First-principles data

Al2In2S5O in No. 5, under uniaxial strain of -2% in the [100] direction by PET-OMAD-S+D3(BJ) (machine-learned potential) → energy relative to the unstrained structure 2.339 meV per atom, longitudinal stress in uniaxial tension (+) or compression (−) -2.188 GPa
beta-Si3N4 in P63/m, -0.8% biaxial strain in the (0001) plane by MACE-MPA-0 (machine-learned potential) → energy relative to the unstrained structure 2.266 meV per atom, ⟨σ_∥⟩ (tension positive) -4.324 GPa
NbHf5N6 in No. 164, under biaxial strain of -0.5% in the (0001) plane by PET-OMAD-S (machine-learned potential) → energy relative to the unstrained structure 0.739 meV per atom, ⟨σ_∥⟩ (tension positive) -2.106 GPa
TmAgGe in P-62m, -4.5% biaxial strain in the (0001) plane by MACE-MPA-0 (machine-learned potential) → energy relative to the unstrained structure 40.93 meV per atom, ⟨σ_∥⟩ (tension positive) -7.618 GPa